{"formula": "cubic Y2O3", "sg": "No. 206", "case": "vacancy–Zr complex (v_Y–Zr_Y), charge -1, spin 1/2, on the Y site with 6 O at a mean 2.28 Å and the Y site with 6 O at a mean 2.28 Å, about C1 symmetry, nucleus: Y with 6 O at 2.11 to 2.40 Å, 2.4 Å from the atom with the most spin", "xc": "PBEsol on HSE06 geometries", "remark": "this charge is never the stable one; the isotropic part lacks core polarization", "isotropic ⁸⁹Y hyperfine coupling a [MHz]": 4.88, "axial ⁸⁹Y hyperfine coupling b (A∥ = a + 2b) [MHz]": -1.00}